DFT results

Formula & Functional & Remark & Effective work function of the metal on the dielectric [eV] \\
\hline
largely disordered Mg₃V/a-HfO₂ interface & r2SCAN meta-GGA & a learned potential made the glass; this method failed its lab check & 3.382 \\
crystalline Ru₃Nb/a-Al₂O₃ interface, interfacial oxygen 7 nm⁻² & r2SCAN meta-GGA & a learned potential made the glass; this method failed its lab check & 5.362 \\
Hf₃Sn/a-HfO₂ interface & r2SCAN meta-GGA & a learned potential made the glass; this method failed a lab check: effective work function on HfO₂ & 3.533 \\
crystalline HfTl/a-Al₂O₃ interface, interfacial oxygen 2 nm⁻² & r2SCAN meta-GGA & a learned potential made the glass; this method failed its lab check & 3.868 \\
crystalline titanium carbide/a-ZrO₂ interface, interfacial oxygen 4.5 nm⁻² & r2SCAN meta-GGA & a learned potential made the glass; this method failed its lab check & 3.627 \\
crystalline Ti₃HfN₄/a-HfO₂ interface & r2SCAN meta-GGA & a learned potential made the glass; this method failed its lab check & 3.607 \\
La₃Pt/a-Al₂O₃ interface & r2SCAN meta-GGA & a learned potential made the glass; this method failed a lab check: effective work function on HfO₂ & 3.411 \\
crystalline technetium/a-Al₂O₃ interface, interfacial oxygen 4.5 nm⁻² & r2SCAN meta-GGA & a learned potential made the glass; this method failed its lab check & 4.913 \\